Simulation summary

Q: What does rev-vdW-DF2 give for CH3CO adsorbed on the Ru(0001) surface?
A: The minimum bond length from adsorbed-species carbon to surface ruthenium is 2.01 angstrom, the minimum bond length from adsorbed-species oxygen to surface ruthenium is 2.12 angstrom, the maximum C-H bond length within the adsorbate is 1.10 angstrom, the internal C-C bond length of the adsorbate is 1.50 angstrom and the internal C-O bond length of the adsorbate is 1.27 angstrom.